MN15 gives S substituting for Br in Rb2PtBr2I4 (space group I4/mmm) (1 in 8) a net spin moment of the cell of 1 μB and a largest spin moment on one atom of 0.497 μB.

B3PW91 predicts that the neutral arsenic vacancy (next to 2 Al and 2 Ga) in Ga₅AlN₄As₂ (space group No. 8) (36-atom cell) (remark: doubtful) has a net spin moment of the cell of 0.000 μB and a largest spin moment on one atom of 0.000 μB.

DFT (r2SCAN) gives a titanium substitutional on yttrium (site 2 of 4) in Y₆PdNi (space group No. 26) (1 in 24) (remark: doubtful: the moment doesn't fit the electron count, so bands are partly filled on this k-mesh) a net spin moment of the cell of 6.559 μB and a largest spin moment on one atom of 1.374 μB.

DFT (r2SCAN) predicts that a boron substitutional on silicon (site 1 of 2) in α-strontium metasilicate (space group No. 15) (1 in 6) has a net spin moment of the cell of 1 μB and a largest spin moment on one atom of 0.367 μB.

DFT (LDA) gives Ag substituting for Zr in ZrS3 (space group P21/m) (12.5% Ag) (remark: doubtful: the moment doesn't fit the electron count, so bands are partly filled on this k-mesh) a net spin moment of the cell of 0.774 μB and a largest spin moment on one atom of 0.127 μB.

DFT (r2SCAN) gives the neutral oxygen vacancy (site 5 of 6) in Mg₂CuTeO₆ (space group No. 1) (30-atom cell) a net spin moment of the cell of 3 μB and a largest spin moment on one atom of 0.705 μB.

r2SCAN+D3(BJ) gives an arsenic substitutional on sulfur in SiSSe (space group No. 12) (25% As) a net spin moment of the cell of 1 μB and a largest spin moment on one atom of 0.376 μB.

rev-vdW-DF2 predicts that a vanadium substitutional on tin in berndtite (tin(IV) sulfide) (space group No. 164) (1 in 9) (remark: doubtful) has a net spin moment of the cell of 0.998 μB.

hybrid DFT (HSE06) predicts that a niobium substitutional on antimony (site 2 of 2) in hexagonal GST-147 (1 in 16) has a net spin moment of the cell of 2 μB and a largest spin moment on one atom of 1.540 μB.

r2SCAN+D3(BJ) gives an iodine substitutional on tellurium (site 2 of 2) in BiTe₂Br₄ (space group No. 2) (1 in 8) a net spin moment of the cell of 1 μB and a largest spin moment on one atom of 0.271 μB.

DFT (PBEsol) gives the neutral iodine vacancy in Rb₂TeBr₄I₂ (space group No. 87) (36-atom cell) a net spin moment of the cell of 1 μB and a largest spin moment on one atom of 0.319 μB.

TASK predicts that Ag substituting for Mo (site 1 of 2) in beta-MgMoO4 (space group C2/m) (1 in 4) has a net spin moment of the cell of 3.001 μB and a largest spin moment on one atom of 0.803 μB.

DFT (PBEsol) gives a bromine substitutional on oxygen (site 3 of 4) in NbVO₅ (space group No. 62) (1 in 20) (remark: doubtful) a net spin moment of the cell of 0.428 μB and a largest spin moment on one atom of 0.056 μB.

TASK gives a bismuth substitutional on zirconium in cubic zirconium vanadate (space group No. 205) (1 in 4) a net spin moment of the cell of 1 μB and a largest spin moment on one atom of 0.215 μB.

DFT (PBEsol) predicts that a neutral F vacancy (site 2 of 2) in NaNiF3 (space group Cmcm) (30-atom cell) (remark: not the ground state; doubtful: the cell isn't fully relaxed) has a net spin moment of the cell of 11 μB and a largest spin moment on one atom of 1.634 μB.

DFT (PBEsol) gives Si substituting for P (site 4 of 5) in In4Al2NP5 (space group Pm) (1 in 10) (remark: doubtful: the moment doesn't fit the electron count, so bands are partly filled on this k-mesh) a net spin moment of the cell of 0.629 μB and a largest spin moment on one atom of 0.138 μB.

DFT (r2SCAN) predicts that the neutral hydrogen interstitial in alpha-K₃NiO₂ (24-atom cell) has a net spin moment of the cell of 5 μB and a largest spin moment on one atom of 1.268 μB.

DFT (PBEsol) gives a neutral sodium-on-tin antisite defect in Na₁₀SrSn₁₂ (space group No. 217) (46-atom cell) a net spin moment of the cell of 0.966 μB.

r2SCAN+D4 gives a mercury substitutional on indium in Cs₂RbInI₄ (space group No. 10) (1 in 4) a net spin moment of the cell of 1 μB and a largest spin moment on one atom of 0.449 μB.

DFT (r2SCAN) gives a neutral aluminum-on-arsenic antisite defect (site 1 of 6) in In₂Al₅As₆Sb (space group No. 8) (42-atom cell) (remark: doubtful: the moment doesn't fit the electron count, so bands are partly filled on this k-mesh) a net spin moment of the cell of 1.75 μB and a largest spin moment on one atom of 0.290 μB.

r2SCAN+rVV10 gives a germanium substitutional on phosphorus (6-fold site) in Ca₃Al₂P₄ (space group No. 15) (1 in 16) a net spin moment of the cell of 1 μB and a largest spin moment on one atom of 0.253 μB.

DFT (PBEsol) predicts that a neutral Nb-on-Cr antisite in a sheet of NbCr2Se6 (27-atom cell) (remark: doubtful) has a net spin moment of the cell of 11.9 μB.

DFT (LDA) gives a tellurium substitutional on iodine (3-fold site) in SrIn₂I₄ (space group No. 12) (1 in 20) (remark: doubtful: the moment doesn't fit the electron count, so bands are partly filled on this k-mesh) a net spin moment of the cell of 0.744 μB and a largest spin moment on one atom of 0.127 μB.

r2SCAN+rVV10 gives a rhenium substitutional on manganese in Rb₂NaMnO₄ (space group No. 11) (1 in 4) a net spin moment of the cell of 6 μB and a largest spin moment on one atom of 1.549 μB.